Simulation summary

Nb5N4 (R-3m, no. 166); r²SCAN; volume: 11.7 Å³/atom
CoCu (P-6m2, no. 187); r²SCAN; shear modulus: 70 GPa; Young's modulus: 186 GPa
Mg2V3S5 (P-6m2, no. 187); HSE06; calculated least direct gap: 2.89 eV
AgGe4As3 (P-43m, no. 215); r²SCAN; density: 5.22 g/cm³; energy above competing phases: 218 meV/atom; cohesive energy: 3.20 eV/atom; states at Fermi level: 0.10 per eV per atom
Ag4CdFe2SnO8 (P1, no. 1); r²SCAN; bulk modulus: 132 GPa
TiVZn4 (F-43m, no. 216); r²SCAN; net magnetic moment: 0.45 μB/atom
Co2Sn2Ge (P-3m1, no. 164); r²SCAN; volume: 17.5 Å³/atom
Zn3VO5 (P-1, no. 2); r2SCAN+U; net magnetic moment: 0.00 μB/atom